First-principles data

At the DFT-r2SCAN level, PdPt$_2$Bi$_2$ (space group R$\bar{3}$m) shows an E$_f$ of -0.24 eV/atom.
According to DFT-r2SCAN, AgCu$_5$Sn$_2$ (space group Amm2) (remark: doubtful) has a D(E) averaged from about 0.2 eV below to about 0.2 eV above E$_F$ of 0.277 states/eV per atom.
According to DFT (LDA), Pb2ZnO2I2 (space group C2/m) has an effective mass of electrons of 0.38 m₀.
According to DFT-r2SCAN, Al$_3$AsTe$_2$ (space group C2/m) has a D(E) averaged from about 0.4 eV below to about 0.4 eV above E$_F$ of 0.254 states/eV per atom and a highest zone-center phonon frequency of the computed cell of 305.6 1/cm.